First-principles data

When Sb in the Cu matrix at −0.5 GPa and a temperature of 250 °C is calculated with LDA (remark: positive pressure is hydrostatic tension), the E_bind(sol–vac) is 0.600 eV, the lattice relaxation volume of the solute is 11.0 Å^3, the solute diffusion activation energy is 1.68 eV and the log₁₀ solute diffusivity (cm²/s) is -18.27.